According to r2SCAN, a (001)-oriented chalcopyrite-type BeSiP2 surface (outermost layer half a plane of P, subsurface BeSi) has an outer atoms move out from slab middle (P) of -0.01 Å.